Simulation summary

## Mg2VB5 in Cmcm, no. 63, (101) face
r2SCAN meta-GGA results
surface energy: 2.03 J/m²

## BaSrSiO4 in Pnma, (100) surface
r2SCAN meta-GGA results
surface energy: 0.96 J/m²

## V5Mn2Ru in P4/mmm, no. 123, (112) face
r2SCAN meta-GGA results
surface energy: 2.69 J/m²

## Mn7O8 in Fm-3m, no. 225, (100) face
r2SCAN meta-GGA results
remark: may be polar
surface energy: 0.77 J/m²